amorphous Ga-Zn oxide (Ga:Zn = 5:1), Zn atom (bonded to 4 O; 3.95 Å from the defect) at an O vacancy holding two H (charge 0; as two H on metals; the missing O was bonded to 2 Ga and 2 Zn; nearest metals Zn at 1.8 Å, Ga at 2.0 Å, Ga at 2.1 Å, Zn at 2.3 Å and Ga at 3.3 Å)
functional: HSE06 on r2SCAN geometries
remark: such values missed their lab check; a learned potential made the glass
quadrupole coupling C_Q of ⁶⁷Zn: -13.7 MHz